Computed values

BaCaGe₄O₁₀ in P1 was studied in TM (remark: doubtful: it includes the strain energy of another functional's geometry), where its E_f equals -2.17 eV per atom. Within DFT (PBEsol), Br₂ClI₃Li₆ in P1 is found to have an E_f of -1.54 eV per atom. Ge₄LuTa in Amm2 was studied in rev-vdW-DF2 (remark: doubtful: it includes the strain energy of another functional's geometry), where its E_f equals -0.35 eV per atom. Within r2SCAN meta-GGA, AlBGaP₃ in P3m1 is found to have an E_f of -0.34 eV per atom.